Calculated properties

Task: estimate the PET-OMat-S (machine-learned potential) result for ordered Ga0.2In0.8As [Imm2].
Answer: Hill shear modulus 27.07 GPa, Young's modulus (Voigt–Reuss–Hill average) 68.82 GPa, highest Γ-point phonon frequency of the simulation cell 228.2 cm-1, Poisson's ratio (Voigt–Reuss–Hill average) 0.271, hardness (Vickers, empirical estimate) 4.087 GPa and longitudinal wave velocity of the polycrystalline aggregate 4.041 km s⁻¹

Task: estimate the PET-MAD-S 1.6 (machine-learned potential) result for Ga4Al2As5Sb [P3m1].
Answer: Hill shear modulus 36.78 GPa, Young's modulus (Voigt–Reuss–Hill average) 92.04 GPa, elastic stiffness c11 113.2 GPa, elastic stiffness c12 40.43 GPa, elastic stiffness c13 27.42 GPa and elastic stiffness c33 138.6 GPa